Calculated properties

Within harmonic transition-state theory on r²SCAN+rVV10//rev-vdW-DF2, the decomposition of surface-bound HCHO to surface-bound HCO and H on Mo(110) with 2.9 coadsorbed (CH3)3CN per nm² (supercell area of 1.75 nm²) (remark: the same calculation in rev-vdW-DF2 missed its lab check on clean surfaces' barriers; any barrier to entering the layer is left out) is found to have a decadic logarithm of the reactive sticking coefficient at 300 °C in the absence of blocking by the layer of 0.0.
Within harmonic transition-state theory on rev-vdW-DF2, the reaction RhH(PF3)4* → Rh(PF3)4* + H* on Rh(111) precovered with 5.7 CO per nm² (1.57 nm² cell) (remark: this method missed its lab check on clean surfaces' barriers; any barrier to entering the layer is left out; may be too fast, as any rise to the separated fragments isn't counted) is found to have a decadic logarithm of the reactive sticking coefficient at 300 °C in the absence of blocking by the layer of -0.3.
the decomposition of adsorbed Ir(CH2CHCH2)3 to adsorbed Ir(CH2CHCH2)2 and CH2CHCH2 over the iridium (111) surface with 1.9 preadsorbed CH2CHCH2 per square nanometer (supercell area of 1.61 nm²) was studied in harmonic transition-state theory on rev-vdW-DF2 (remark: this method missed its lab check on clean surfaces' barriers; any barrier to entering the layer is left out; may be too fast, as any rise to the separated fragments isn't counted), where its decadic logarithm of the reactive sticking coefficient at 300 °C in the absence of blocking by the layer equals -1.2.
Within harmonic transition-state theory on optB88-vdW//rev-vdW-DF2, the reaction HCOOH* → CHOH* + O* on Ru(0001) precovered with 1.3 hfac per nm² (1.59 nm² cell, hfac: hexafluoroacetylacetonate) (remark: the same calculation in rev-vdW-DF2 missed its lab check on clean surfaces' barriers; any barrier to entering the layer is left out) is found to have a decadic logarithm of the reactive sticking coefficient at 300 °C in the absence of blocking by the layer of -2.7.